MACE-MPA-0 (machine-learned potential) run on Mg₂In₃GaO₈ (No. 166) finished: bulk modulus K = 131 GPa
TM run on MgPb2Sn2Te5 (Imm2) finished: E_form = -0.4 eV atom⁻¹
LDA run on KAg₂Sb (No. 225), in the unit cell of KNa₂Sb finished: computed E_g = 0.0 eV
PBEsol+D3(BJ) run on SrCO₃ (strontium carbonate) (No. 160), uniaxially strained by +1% along [11̄00] finished: E(ε) − E(0) = 0.511 meV per atom, axial stress under uniaxial loading (tensile positive) = 1.349 GPa